| crystal | system | theory | remark | result |
|---|---|---|---|---|
| rutile TiO2 with 1 substitutional Zn_Ti and 1 interstitial Zn in 8 formula units | lowest arrangement found, stress-free, space group P1, the ideal rutile cell's axes a ≤ b | PBEsol on r2SCAN+rVV10 geometries | not checked against measurements; functionals give different forms of the rutile cell | average oxygen Born charge along a -2.78 e; mean Born charge of oxygen in the b direction -2.85 e; mean cc component of the Born effective charge tensor of O -3.30 e |
| (B, H) co-doped anatase TiO2 (1 B_Ti + 1 H_i in 16 f.u.) | lowest arrangement found, stress-free, space group P1, the ideal anatase cell's axes a ≤ b | PBEsol on r2SCAN+rVV10 geometries | not checked against measurements | average oxygen Born charge along a -3.14 e; mean Born charge of oxygen in the b direction -3.07 e; mean cc component of the Born effective charge tensor of O -2.71 e; average hydrogen Born charge along a 0.99 e; mean Born charge of hydrogen in the b direction 1.09 e; mean cc component of the Born effective charge tensor of H 0.58 e |
| RP Ba4Ti3O10 | (001) film at -2% biaxial strain, space group Fmm2, the ideal Ruddlesden-Popper cell's axes a ≤ b | PBEsol on r2SCAN+rVV10 geometries | not checked against measurements | average oxygen Born charge along a -3.24 e; mean Born charge of oxygen in the b direction -3.24 e; mean cc component of the Born effective charge tensor of O -2.88 e |
| RP Sr4Hf3O10 | (001) film at +2% biaxial strain, space group P21/c, the ideal Ruddlesden-Popper cell's axes a ≤ b | PBEsol on r2SCAN+rVV10 geometries | not checked against measurements; the Ruddlesden-Popper cell can't hold tilts that may lower it | average oxygen Born charge along a -2.66 e; mean Born charge of oxygen in the b direction -2.66 e; mean cc component of the Born effective charge tensor of O -2.66 e |
| rock-salt-structured CaO with Ca-site Sr substitution (8 in 16 f.u.) | one quasi-random cell, stress-free, space group P1, pseudocubic axes a ≤ b ≤ c | PBEsol on r2SCAN+rVV10 geometries | not checked against measurements | average oxygen Born charge along a -2.41 e; mean Born charge of oxygen in the b direction -2.41 e; mean cc component of the Born effective charge tensor of O -2.41 e |
| perovskite-phase SrTiO3 with Ca occupying 2 of the Sr sites and Zr occupying 2 of the Ti sites in 8 formula units | one quasi-random cell, stress-free, space group P1, pseudocubic axes a ≤ b ≤ c | PBEsol on r2SCAN+rVV10 geometries | not checked against measurements | average oxygen Born charge along a -3.01 e; mean Born charge of oxygen in the b direction -3.01 e; mean cc component of the Born effective charge tensor of O -2.82 e |